Task: estimate the CCSD(T)//ωB97X-D3(BJ) result for the gas-phase dissociative electron attachment e⁻ + GeMe3(SMe) → GeMe2(SMe)⁻ + CH3 (remark: not checked against measurements).
Answer: 0 K thermochemical limit for the reaction 1.61 eV

Task: estimate the HSE06-D3(BJ)//r2SCAN+rVV10 result for the reaction O-AlEt2* + H2O → O-AlEt(OH)* + C2H6 (co-reactant's ligand exchange; following O-H* + AlEt3 → O-AlEt2* + C2H6; the grafted Al is bonded to two O of the surface) on hydroxylated monoclinic ZrO₂(1̄11), with 4.5 bridging OH per nm² (1.33 nm² supercell) (remark: r2SCAN+rVV10 missed its lab check on barriers; a higher saddle may lie on the way; a lower path may exist; the barrier may be largely the molecule's release from another site).
Answer: intrinsic activation energy (adsorbed state to transition state) 1.73 eV and E(TS) − E(separated reactants) 0.42 eV

Q: What does r²SCAN give for the N–vacancy complex (N_{C}–Va_{C}) in 3C-SiC (#216) (3C polytype, charge 0, Cs symmetry, atom: the defect's N, with 3 Si as neighbours)?
A: The largest wavenumber from the one-atom partial Hessian (rest of the lattice frozen) is 714 cm-1, the Einstein wavenumber along the intermediate principal axis (all other atoms fixed) is 700 cm-1 and the Einstein wavenumber along the softest principal axis (all other atoms fixed) is 449 cm-1.

Q: What does HISS give for oxygen vacancy with incorporated nitrogen near the interface of amorphous SiO₂ on amorphous InGaZnO₄, model 2 (0.5 Å deep in a-InGaZnO₄, measured from interface 2) (remark: one site in one model; the defect moves or rebonds away from this site; a lower structure may be missing; includes a wider rearrangement of the stack; an unsure charge correction; not checked against measurements)?
A: The binding energy E_b referenced to an isolated N atom, positive for a bound state, for the Fermi level at the valence band maximum of amorphous InGaZnO₄ is 5.19 eV.